Simulation summary

Q: What does mBJ give for Cs2Zn2AsSb [P-6m2]?
A: The computed minimum vertical band gap is 0.582 eV.